Crystal  Space group  System  Theory  Remark  Result
Sc2Co9Ga  P4/mmm, No. 123  -  HISS  -  calculated bandgap energy 0.00 eV
V2Nb7  C2/m  at 2 GPa  SG4  -  volume per atom 16.4 A^3/atom
ReWCr10  P-1  +1% biaxial strain in the (001) plane  HSE06  -  calculated bandgap energy 0.00 eV
thortveitite-type Mg2As2O7  -  -  MACE-MPA-0 (machine-learned potential)  -  E_f -2.01 eV/atom
YZrCo2  P4/mmm, No. 123  -  MS0  -  N(E) within ~0.2 eV of EF 0.473 states/eV per atom; average vF 5.565 10⁵ m/s; spin polarisation near the Fermi level 36.55 %; maximum site-projected spin moment 1.315 Bohr magnetons
Li4NCl  R-3m  +3% biaxial strain in the (10-10) plane  PBEsol  -  lowest optical phonon frequency at Γ (imaginary shown as negative) 118.3 cm^-1; direction-averaged optical dielectric constant 4.091; orientationally averaged refractive index in the long-wavelength limit 2.022
W2Mo2SeTe7  Cm, No. 8  +2% (100) biaxial strain  HSE06  -  calculated minimum vertical band gap 1.070 eV
Ga5Al3N4As4  R3m, No. 160  -  WC  -  N(E) within ~0.4 eV of EF 0.076 states/eV per atom
Ru3Ni2Cu  P4mm, No. 99  -  PBEsol  -  E_f 0.19 eV/atom
SbS2H  R3m, No. 160  -  rVV10  -  E_f 0.35 eV/atom
Ba3ScSn2O9  P-3m1  -  PBEsol  -  volume per atom 14.2 A^3/atom
Sn5SSe3Te  I4mm, No. 107  under uniaxial strain of -1% in the [001] direction  HSE06  doubtful: the gap is so narrow that the bands may be crossed or inverted  calculated minimum vertical band gap 0.199 eV